{"compound": "ZnPdCu2", "space_group": "P4/mmm", "method": "PBEsol", "remark": "doubtful: the cell and its end members may not have kept one structure", "enthalpy of mixing ΔH_mix from the Pm-3m end members PdCu and ZnCu [meV/atom]": -166.5}